Computed values

orthorhombic O₂Sr (space group Pnma, no. 62), H interstitial defect (Hᵢ) by r2SCAN with HSE06 band edges (remark: further charges may be stable) => FWHM at 300 K of the luminescence from electron capture by a centre of charge 0 0.87 eV
Sr2SmSbO6 (space group P21/c), Sb on Sm's site by r2SCAN with HSE06 band edges (remark: further charges may be stable) => FWHM at 300 K of the luminescence from electron capture by a centre of charge +1 0.63 eV
triclinic CaGe₂O₅, Ca vacancy defect (Vac_Ca) by r2SCAN with HSE06 band edges => FWHM at 300 K of the luminescence from electron capture by a centre of charge -1 0.67 eV
Lu2WO6 (space group P212121), Nb on W's site by r2SCAN with HSE06 band edges => FWHM at 300 K of the luminescence from electron capture by a centre of charge 0 0.66 eV